{"compound": "sodium diselenide (NaSe)", "space_group": "Cmce, #64", "method": "DFT-HSE06", "calculated smallest direct gap [eV]": 2.009}
{"compound": "Ag2CdSiSeTe3", "space_group": "Cm, #8", "system": "-3.6% biaxial strain parallel to (100), zero out-of-plane strain", "method": "HISS", "calculated smallest direct gap [eV]": 1.728, "total energy per atom referenced to zero strain [meV per atom]": 27.51, "mean biaxial stress (tension positive) [GPa]": -4.306}
{"compound": "BaSbAuTe3", "space_group": "P21/m, #11", "method": "TASK", "calculated smallest direct gap [eV]": 0.903}
{"compound": "Sn2Ge3S2Se3", "space_group": "R3m", "system": "at 1 GPa", "method": "DFT-HSE06", "calculated smallest direct gap [eV]": 0.418}
{"compound": "LaScCS", "space_group": "R3m, #160", "method": "DFT-PBEsol", "remark": "doubtful: the gap is so narrow that the bands may be crossed or inverted", "calculated smallest direct gap [eV]": 0.264}
{"compound": "GaB2P3", "space_group": "P3m1, #156", "method": "GW (G0W0@r2SCAN)", "calculated smallest direct gap [eV]": 2.131}
{"compound": "BeZnSe2", "space_group": "Pna21, #33", "system": "pressurized to 6 GPa", "method": "DFT-PBEsol", "calculated smallest direct gap [eV]": 2.826}
{"compound": "NaAuO2", "space_group": "C2/m", "method": "HLE17", "calculated smallest direct gap [eV]": 1.932}
{"compound": "ordered Hg0.25Zn0.75S0.75Se0.25", "space_group": "R3m, #160", "method": "DD-RSH-CAM", "calculated smallest direct gap [eV]": 2.494}
{"compound": "ordered In0.4Ga0.6P0.6As0.4", "space_group": "R3m, #160", "method": "HISS", "calculated smallest direct gap [eV]": 1.314}
{"compound": "ordered Ge0.5SiSn0.5PbC2", "space_group": "P1, #1", "system": "uniaxial [001] strain of -1%", "method": "DFT-r2SCAN", "calculated smallest direct gap [eV]": 0.765}
{"compound": "AgHg2InS4", "space_group": "I-42m, #121", "system": "uniaxial [001] strain of +2%", "method": "r2SCANh", "calculated smallest direct gap [eV]": 0.868, "total energy per atom referenced to zero strain [meV per atom]": 0.772, "σ_uniaxial (tensile > 0) [GPa]": 0.506}